Simulation summary

Calculations on a surface Zr atom (bonded to 6 O, and to Cl of the adsorbate; 1.3 Å below the adsorbate-free surface's top heavy atom) beside reacted HCl (split into Cl (on Zr) and H (on O)) on bare m-ZrO₂(1̄11) surface (θ = 0.75 nm⁻²) with r²SCAN on r²SCAN+rVV10 geometries (remark: other products may be lower) yield a ground-state QTAIM charge of Zr of 2.63 e and a Bader charge of Zr with the core hole (hole charge included) of 2.65 e.
With r²SCAN on r²SCAN+rVV10 geometries, we obtain for a Zr atom (in C7H11NZr; bonded to N and 5 C, and to 2 O of the surface) of the adsorbed product of the step O-Zr(C5H5)(NMe2)2* + H → O-Zr(C5H5)(NMe2)* + HNMe2 (earlier: ZrCp(NMe2)3 binds at O-H and loses NMe2 as HNMe2) on α-cristobalite SiO₂(101) surface with 4.9 single silanol groups per nm² (θ = 0.61 nm⁻²) (remark: the product may have lower forms) a ground-state QTAIM charge of Zr of 2.03 e, a Bader charge of Zr with the core hole (hole charge included) of 2.05 e, a ground-state local spin moment of Zr of 0.59 μB, a local spin moment ms(Zr) with the core hole present of 0.81 μB and a Bader electron gain ΔN of the adsorbate in response to core ionization (overestimates the transferred charge) of 0.27.
With DFT-r2SCAN, we obtain for zirconium replacing rhodium at the intrinsic stacking fault on the (111) plane in metallic rhodium (No. 225) a net atomic charge of Zr from Bader analysis, site nearest the fault plane of 1.71 e, a d_min(Zr–X) at the site nearest the fault plane, X = any neighboring atom of 2.709 Å, a Bader charge of Zr far from the fault of 1.72 e, a dNN(Zr) far from the fault of 2.71 Å and a V_rel (far from the fault) of 6.2 Å3.
With DFT-r2SCAN, we obtain for substitutional Zr on the Ta site in amorphous Ta₃₆Si₁₄N₅₀ (averaged over sites) (remark: a learned potential made the glass) a Zr Bader charge of 1.99 e, a Bader volume of Zr of 11.3 Å3, a Zr magmom of 0.1 μB and a nearest-neighbour distance from Zr of 2.09 Å.
With r²SCAN+rVV10, we obtain for a single Zr atom adsorbed on unsupported monolayer h-BN with an O-substituted B vacancy (3 rim sites occupied by O) (at its landing site) a Zr Bader charge of 0.47 e, a m_Hirshfeld(Zr) of 3.03 μB, a net spin magnetization of 4 μB, a nearest-neighbor Zr–O distance of 2.33 Å and a nearest-neighbor Zr–B distance of 2.77 Å.
With DFT-r2SCAN, we obtain for a Zr atom (bonded to 5 O at 2.03 to 2.39 Å and 1 Ti at 3.63 Å; 2.7 Å into the orthorhombic Hf0.5Zr0.5O2 from the electrode's outer plane that the polarization points towards) in a stack of orthorhombic Hf0.5Zr0.5O2 between TiN(111) electrodes (remark: one small model of the interface; the stack's own moments are left out) a ground-state QTAIM charge of Zr of 1.75 e and an electron gain on the core-hole atom in bands within about 1 eV of the Fermi level of 0.93.
Calculations on substitutional Zr solute on the Ga site at the (0001) growth fault (I1) in gallium(III) nitride (No. 186) (in the q = +1 charge state) with DFT-r2SCAN yield a net atomic charge of Zr from Bader analysis, site nearest the fault plane of 2.31 e, a d_min(Zr–X) at the site nearest the fault plane, X = any neighboring atom of 2.051 Å, a Bader charge of Zr far from the fault of 2.32 e and a dNN(Zr) far from the fault of 2.052 Å.
Calculations on Zr on Sc's site at the antiphase boundary on (111) in Al3Sc (Pm-3m) (with a shift of 1/2[1-10]) with DFT-r2SCAN yield a net atomic charge of Zr from Bader analysis, site nearest the fault plane of 0.80 e, a d_min(Zr–X) at the site nearest the fault plane, X = any neighboring atom of 2.803 Å, a Bader charge of Zr far from the fault of 0.85 e, a dNN(Zr) far from the fault of 2.899 Å and a V_rel (far from the fault) of -0.3 Å3.
With DFT-r2SCAN, we obtain for zirconium monocarbide (No. 225) a Bader charge of Zr (on the site beside 6 C) of 1.98 e and a Bader charge of C (on the site beside 6 Zr) of -1.98 e.
Calculations on a vacant Hf site complexed with a vacant O site in ordered Hf₀.₅Zr₀.₅O₂ (No. 7) (polar orthorhombic, layer-by-layer Hf/Zr ordering on (001), defect charge -2, O site (nearest neighbors: 2 Hf at 2.04–2.13 Å, 1 Zr at 2.17 Å)) with DFT-r2SCAN yield a net atomic charge from Bader analysis for one Zr atom 3.0 Å from the center of the defect of 2.63 e, a net atomic charge from Bader analysis for one Hf atom 3.1 Å from the center of the defect of 2.60 e, a 2-atom average of the O net atomic charge (Bader) at 3.1 Å from the defect center of -1.30 e, a net atomic charge from Bader analysis for one O atom 3.2 Å from the center of the defect of -1.37 e, an O Bader charge averaged over 2 atoms of the type with the lower signed value among 2 types 3.4 Å from the defect center of -1.35 e and a Bader charge on a single O atom at 3.4 Å from the defect centre, the higher of 2 distinct values there of -1.27 e.
Calculations on Zr on Al's site in NiAl (Pm-3m) with DFT-r2SCAN yield a net Bader charge of zirconium of 1.47 e, a μ(Zr) of 0.0 μB, a defect relaxation volume of 10.6 Å3, a shortest Zr-Ni interatomic distance of 2.56 Å and a shortest Zr-Al interatomic distance of 2.92 Å.
Calculations on an excess Zr atom in non-crystalline Ru₅₀Ta₅₀ (optimized from starting points in the largest free-volume pockets, avg. over sites) with DFT-r2SCAN (remark: a learned potential made the glass) yield a net Bader charge on Zr in the relaxed resting position of 1.32 e, an atoms-in-molecules (AIM) volume of Zr at its stable site of 13.4 Å3, a m_Zr at the local minimum of 0.0 μB and a distance from Zr to its nearest neighbor at rest of 2.57 Å.